| compound | case | theory | remark | reaction enthalpy at 298 K [eV] |
|---|---|---|---|---|
| reaction Ru(tmm)(CO)3(g) + 1/4 chd(g) → Ru(s) + 2/3 C6H6(g) + CH3CCH(g) + 3/2 CO2(g) | chd: 1,3-cyclohexadiene, tmm: trimethylenemethane | ωB97M(2) with measured sublimation enthalpies | the same calculation in ωB97M-V missed its lab check | 0.55 |
| the reaction Rh(cod)Cp(g) + 13 HCOOH(g) → Rh(s) + 26 CO(g) + 43/2 H2(g) | cod: 1,5-cyclooctadiene | ωB97M(2) with measured sublimation enthalpies | the same calculation in ωB97M-V missed its lab check | 19.74 |
| reaction Ir(EtCp)(cod)(g) + 15 NH3(g) → Ir(s) + 15 HCN(g) + 51/2 H2(g) | cod: 1,5-cyclooctadiene | ωB97M-V with measured sublimation enthalpies | this method missed its lab check | 28.14 |
| reaction MoO2(acac)2(g) + 1/6 O3(g) → Mo(s) + 7/2 CH3CHO(g) + 3 CO(g) | acac: acetylacetonate | CCSD(T) with measured sublimation enthalpies | - | 2.75 |
| MoCl4(g) + 4 SiH3CH3(g) → MoSi2(s) + 2 SiCl2(g) + 6 H2(g) + 4 CH3(g) | - | ωB97M(2) with measured sublimation enthalpies and rev-vdW-DF2's formation energy of the solid | the same calculation in ωB97M-V missed its lab check | 6.37 |